Calculated properties

Crystal & Space group & Functional & Theoretical smallest direct gap [eV] \\
\hline
ordered Mg$_{0.6}$Cd$_{0.4}$O & No. 71 & r2SCAN+D3(BJ)-ATM & 2.565 \\